Simulation summary

We ran HSE06 on C$_{\mathrm{N}}$ in antiperovskite Ti$_{3}$InN (1 in 8) and found that its calculated energy gap between occupied and unoccupied states is 0.000 eV. When S$_{\mathrm{P}}$ (next to 2 Cu and 2 Si) in CuSi$_{2}$P$_{3}$ [Cm, #8] (1 in 15) is calculated with r2SCAN, the calculated energy gap between occupied and unoccupied states is 0.000 eV. When F substituting for O in Na2LaO6I [R-3] (1 in 18) is calculated with r2SCAN, the calculated energy gap between occupied and unoccupied states is 0.928 eV. When V$_{\mathrm{Zn}}^{0}$ (site 1 of 5) in HgZn$_{5}$Se$_{6}$ [P1, #1] (24-atom cell) is calculated with HSE06, the calculated energy gap between occupied and unoccupied states is 0.000 eV. When Sn$_{\mathrm{Sc}}$ in Ra$_{2}$ScCuO$_{4}$ [P4/mmm, #123] (1 in 4) is calculated with DSH, the calculated energy gap between occupied and unoccupied states is 0.000 eV. When Ga6NP5 [P3m1] is calculated with PBEsol, the calculated energy gap between occupied and unoccupied states is 0.000 eV. We ran HSE06+D3(BJ) on Cu substituting for Mo in 2H-MoS2 [P63/mmc] (12.5% Cu) (remark: doubtful: the moment doesn't fit the electron count, so bands are partly filled on this k-mesh) and found that its calculated energy gap between occupied and unoccupied states is 0.000 eV, its total spin moment m$_{s}$ of the cell is 2.5 Bohr magnetons and its maximum local spin moment is 0.326 Bohr magnetons. We ran r2SCAN0 on Sn$_{\mathrm{Tl}}$ in PdTl$_{2}$F$_{6}$ [Fm$\bar{3}$m, #225] (1 in 8) and found that its calculated energy gap between occupied and unoccupied states is 3.681 eV, its total spin moment m$_{s}$ of the cell is 1 Bohr magnetons and its maximum local spin moment is 0.683 Bohr magnetons. When a neutral H interstitial in Hg6SeTe5 [Pm] (24-atom cell) is calculated with HSE06, the calculated energy gap between occupied and unoccupied states is 0.000 eV. When In$_{\mathrm{Hg}}$ in HgS [P4$_{2}$/mnm, #136] (1 in 16) is calculated with r2SCAN+rVV10+SOC, the calculated energy gap between occupied and unoccupied states is 0.000 eV. When Sb$_{\mathrm{S}}$ in AgCuCdSiS$_{4}$ [I$\bar{4}$, #82] (1 in 16) is calculated with N12, the calculated energy gap between occupied and unoccupied states is 0.000 eV. We ran TM on a vanadium-for-Si substitution (site 1 of 2) in two-layer pseudowollastonite (CaSiO$_{3}$) (1 in 6) and found that its calculated energy gap between occupied and unoccupied states is 1.528 eV.